Simulation summary

At the G0W0@ωB97X-D3(BJ)//ωB97X-D3(BJ) level, gaseous Zr(NEt2) (name: (diethylamido)zirconium) (remark: not checked against measurements; a ground state's spin is unsure) shows an ionisation energy of occupied level 1, counted from the highest, degenerate levels grouped of 5.6 eV, an ionisation energy of occupied level 2, counted from the highest, degenerate levels grouped of 6.1 eV, an ionisation energy of occupied level 3, counted from the highest, degenerate levels grouped of 6.5 eV, an ionisation energy of occupied level 4, counted from the highest, degenerate levels grouped of 8.9 eV, an ionisation energy of occupied level 5, counted from the highest, degenerate levels grouped of 11.1 eV and an ionisation energy of occupied level 6, counted from the highest, degenerate levels grouped of 12.6 eV. According to RPBE//rev-vdW-DF2, the elementary step CHF₂* + * → CF₂* + H* on Rh(100) (remark: not checked against measurements) has an energy change of the surface reaction, each species adsorbed on its own of -0.43 eV. According to r²SCAN+rVV10//rev-vdW-DF2, solid Cr(C7H5N)2 (C7H5N has SMILES N#Cc1ccccc1) (molecular solid crystallizing in P21/c, primitive cell containing 4 formula units) (remark: the same calculation in rev-vdW-DF2 missed its lab check on differences between like compounds; melting and decomposition are ignored) has a log10 VP (Pa, 25 °C) of -6.8, a log10 VP (Pa, 125 °C) of -1.0, a log10 VP (Pa, 175 °C) of 0.9, a log10 VP (Pa, 225 °C) of 2.4 and a subl. temp. (VP = 1 mmHg) of 488 K. At the r²SCAN with HSE06 band edges level, P on Mg's site in MgZn7Se8 in F-43m (an ordered alloy) (remark: the host's gap may be too narrow) shows a (+/0) charge transition level above the VBM of 1.65 eV, a (+/0) charge transition level below the CBM of 0.84 eV, a (0/-) charge transition level above the VBM of 2.19 eV and a (0/-) charge transition level below the CBM of 0.30 eV. At the rev-vdW-DF2//r²SCAN+rVV10 level, the reaction Al* + 3 F* + SiBr4(g) → Al vacancy + AlF2Br(g) + SiFBr3(g) at a top Al atom (originally bonded to 5 F) on α-AlF₃(112̄0) surface (A = 1.39 nm² per surface cell) (remark: r2SCAN+rVV10 missed its lab check on which materials etch) shows an overall reaction energy, normalised to the number of atoms removed of 3.29 eV. According to r²SCAN+rVV10, the reaction Si-CH3 + CH3OH → Si-OCH3 + CH4 of one molecule with one Si-CH3 bond in carbon-doped oxide (SiCOH) with one CH3 for every three Si (amorphous Si₃₀C₁₀O₅₅H₃₀ model) (transition state of attack on Si (linked to 3 O, 1 C) with C leaving (linked to 3 H, 1 Si, at 109°/111°/112° to the bond), for one representative linkage of 1.84 Å) (remark: the glass is a bond-switching model) has a ν_imag (rest of the glass frozen) of 982 cm⁻¹, a distance between the attacked Si and the leaving C of 2.19 Å, a separation between the Si under attack and the incoming molecule's O of 1.80 Å, a separation of the migrating hydrogen from the molecule-derived oxygen of 1.11 Å and a distance d(C–H) between the leaving and transferred atoms of 1.48 Å. At the PBEsol ΔSCF on r²SCAN+rVV10 geometries level, an O atom (in ClMoO2; bonded to Mo, and to Zr of the surface; O-Mo 1.77 Å, O-surface Zr 2.20 Å) of reacted MoO2Cl2 (split into ClMoO2 (on O and Zr) and Cl (on Zr)) on clean m-ZrO₂(001) (coverage 0.93 × 10¹⁴ cm⁻²) (remark: its lab check passed, but had no case like this; the surface is metastable, as it has a lower form; other products may be lower) shows a BE(O 1s) relative to E_vac of the surface prior to adsorption (single-line experimental calibration) of 536.28 eV and a ΔE_B(O 1s) relative to the substrate line of 0.46 eV. According to HSE06 (relaxed in HSE06), a-In-Hf-Zn-O (In:Hf:Zn = 3:1:2) containing an H_i defect (structure 3, 145 atoms per cell, E_F = E_C, μ = ½E(H₂)) (remark: a learned potential made the glass; not checked against measurements) has a formation energy at the most stable site in charge state +1 of -0.91 eV and a minimum E_form over sites (q = -1, non-hydride structures omitted at q = -1) of 0.38 eV. At the rev-vdW-DF2 on r²SCAN+rVV10 geometries level, one Ne atom in non-crystalline Al₂SiO₅ (min.-energy site, 1 cell, d(center–nearest atom) = 2.59 Å in pristine glass, min. contact d(Ne···O) = 2.64 Å) (remark: not checked against measurements; a learned potential made the glass) shows an incorporation energy relative to the isolated gas species (negative if bound) of 0.07 eV. According to PBEsol ΔSCF on r²SCAN+rVV10 geometries, a surface In atom (bonded to 3 As, and to O of the adsorbate; 0.5 Å below the adsorbate-free surface's top heavy atom) beside intact adsorbed O2 on bare (110) face of In₀.₅Ga₀.₅As (coverage 0.69 × 10¹⁴ cm⁻²) (remark: its lab check passed, but had no case like this; the alloy is an ordered stand-in; its calibration, in a metal, may not carry over; a bond of the surface opens) has a BE(In 3d5/2) relative to E_vac of the surface prior to adsorption (single-line experimental calibration) of 449.14 eV. According to r2SCAN meta-GGA, Ir diffusion by exchange with a vacancy in NbC in Fm3̄m (on the Nb sublattice, in a pair with one Nb vacancy) has a q_Bader(Ir) at the transition state of 0.13 e, a μ(Ir) at the transition state of 0 Bohr magnetons, a transition-state relaxation volume of 1.1 Å³ and a shortest Ir-C interatomic distance at the saddle point of 2.02 Å. At the RPBE ΔSCF on r²SCAN+rVV10 geometries level, a Cl atom (bonded to 3 W of the surface) of the adsorbed product of the step HfCl4 → HfCl3* + Cl* on W(110), with half a layer of O in threefold hollows (2×1) (coverage 0.88 per nm²) (remark: not checked against measurements; the product may have lower forms) shows a Cl 2p3/2 binding energy shift relative to Cl bonded to Hf in gas-phase HfCl₄ (work function of the adsorbate-free surface added) of -1.91 eV.